compound  space group  case  theory  calculated widest gap near the Fermi level [eV]  calculated gap between filled and empty levels [eV]  net spin moment of the cell [μB]  largest spin moment on one atom [μB]
MnHfF6  Fm-3m  neutral F vacancy, 32-atom cell  HSE  2.795  1.839  19  4.476